First-principles data

With HSE, we obtain for NbSiO₃N (Ima2, orthorhombic) a formation energy of -2.2 eV/atom. With r²SCAN, we obtain for AlWO4 (C2/m) a calculated Kane energy of the transition across the least direct gap of 0.00 eV. Calculations on Li₂SrSiTe₄ (P3₁21, trigonal) with r2SCAN+rVV10 yield a net magnetic moment of 0.0 μB/atom. Calculations on Be₆Al₆C₃Se₅S₄ (P4̄m2, tetragonal) (temperature: 300) with Boltzmann equation in r2SCAN yield a mean lattice thermal conductivity in r2SCAN at 300 K of 45.7 W/(m K), a lattice thermal conductivity in its worst direction at 300 K by the Boltzmann equation in r2SCAN of 19.43 W/(m K), a ratio of the best direction's lattice thermal conductivity to the worst's at 300 K by the Boltzmann equation in r2SCAN of 3.03, a mean width of the phonons, as a share of their frequency, at 300 K by the Boltzmann equation in r2SCAN of 0.28 % and a share of the lattice thermal conductivity that is tunnelling between modes at 300 K by the Boltzmann equation in r2SCAN of 0.46 %. With r²SCAN, we obtain for Sc2CF2 (P-3m1) a formation energy of -2.7 eV/atom. Calculations on Mo₃Tc₂Si₃ (Fmmm, orthorhombic) with r²SCAN yield a spread of the superconducting gap over the Fermi surface in r2SCAN, with any correction for spin-orbit coupling of 40 %, a London penetration depth without defects in r2SCAN, with any correction for spin-orbit coupling of 97 nm, a coherence length without defects in r2SCAN, with any correction for spin-orbit coupling of 20 nm, a product of λ and the phonons' mean square energy in r2SCAN, with any correction for spin-orbit coupling of 392 meV² and a logarithmic mean energy of the phonons that couple in r2SCAN, with any correction for spin-orbit coupling of 17.8 meV. With r2SCAN+rVV10, we obtain for cadmium diphosphide (CdP₂) (I4₁22, tetragonal) a bulk modulus of 56 GPa. With r²SCAN, we obtain for the (111) surface plane of RbIrNbO₆ (Cm, monoclinic) (remark: may be polar) a surface energy of 0.7 J/m2. With r2SCAN+rVV10 with the gap of HSE06, with independent particles, we obtain for RhAsSe (Pbca) a film's extinction coefficient k at 365 nm of 2.79 and a film's refractive index n at 365 nm of 4.01. Calculations on the (112̄1) surface plane of Sr₃PbO (P6₃/mmc, hexagonal) with r²SCAN (remark: may be polar) yield a surface energy of 0.8 J/m2. Calculations on MgHfIr₂ (Fm3̄m, cubic) with r²SCAN yield a calculated band gap of 0.0 eV. As measured, NO2F (solid) has a density of 1.92 g/cm³. With r2SCAN+rVV10, we obtain for nitryl fluoride (NO₂F) (Cmcm, orthorhombic) a density of 2.08 g/cm³, an energy above competing phases of -138 meV/atom and a cohesive energy of 3.35 eV/atom. Calculations on Ge₃Ir₂S₃ (R3̄, rhombohedral) (carriers: holes) with a thermal average over PBEsol's bands (fitted to HSE06's) yield a holes' conductivity mass on HSE06's bands of 0.185 mₑ. With r²SCAN, we obtain for the (110) surface plane of Cu₁₃Al₂SnS₁₆ (I4̄2m, tetragonal) a surface energy of 0.6 J/m2. Calculations on the (110) surface plane of Pd₃Pt₂In₃ (Cmmm, orthorhombic) with r²SCAN yield a surface energy of 1.3 J/m2. Calculations on Ta₃NbB₄O₁₆ (P4̄m2, tetragonal) (temperature: 300, grain: 20) with Boltzmann equation in PET-MAD, on a structure that the potential relaxed and DFT didn't yield a mean lattice thermal conductivity at 300 K by the Boltzmann equation in a learned potential of 32.01 W/(m K), a lattice thermal conductivity in its best direction at 300 K by the Boltzmann equation in a learned potential of 35.01 W/(m K), a lattice thermal conductivity in its worst direction at 300 K by the Boltzmann equation in a learned potential of 30.50 W/(m K), a ratio of the best direction's lattice thermal conductivity to the worst's at 300 K by the Boltzmann equation in a learned potential of 1.15, a mean lattice thermal conductivity with one isotope of each element at 300 K by the Boltzmann equation in a learned potential of 32.12 W/(m K) and a mean width of the phonons, as a share of their frequency, at 300 K by the Boltzmann equation in a learned potential of 0.72 %. With HSE, we obtain for Cs₂Cd₂Te₃ (C2/c, monoclinic) a calculated band gap of 2.1 eV. With r2SCAN+rVV10, we obtain for the (331) surface plane of CsK₂As (Fm3̄m, cubic) a surface energy of 0.3 J/m2. With HSE06 with spin-orbit coupling where it matters, at 300 K, we obtain for Sc₂GeSe₄ (R3̄m, rhombohedral) a density-of-states mass of the electrons in HSE06 of 0.81 mₑ. With r2SCAN+rVV10, we obtain for titanium tritelluride (TiTe₃) (P2₁/m, monoclinic) a volume of 27 Å³/atom. With strained cells' levels (r2SCAN, without spin-orbit coupling), we obtain for Cu₄MgNb₂Te₈ (I4̄2m, tetragonal) a holes' deformation potential of 0.7 eV. With r²SCAN, we obtain for Ag₂HgSiTe₂Se₂ (C2, monoclinic) an electron-phonon coupling λ with 0.1 holes per atom in r2SCAN of 0.58, a logarithmic mean energy of the phonons that couple with 0.1 holes per atom in r2SCAN of 4.8 meV, a superconducting temperature by anisotropic theory with 0.1 holes per atom in r2SCAN of 1.0 K and a superconducting temperature with 0.1 holes per atom in r2SCAN of 0.9 K. Calculations on BaYHfN3 (C2/c) with HSEsol (remark: without LO-TO splitting) yield a highest zone-center phonon frequency of 749 cm-1. Calculations on Zr4TeS11 (Pm) with r2SCAN+rVV10 yield a volume of 22 Å³/atom.